{"compound": "BaAgBi", "space_group": "P6₃/mmc, no. 194", "method": "r2SCAN", "density ρ [g cm⁻³]": 7.46, "decomposition energy ΔE_d (compound minus competing phases) [meV per atom]": -68, "total density of states (TDOS) at E_F [per eV per atom]": 0.01}
{"compound": "HfNi2ZnAl4", "space_group": "I4/mmm", "method": "r2SCAN", "density ρ [g cm⁻³]": 6.86, "decomposition energy ΔE_d (compound minus competing phases) [meV per atom]": 41, "cohesive energy per atom [eV/atom]": 4.47, "total density of states (TDOS) at E_F [per eV per atom]": 0.38}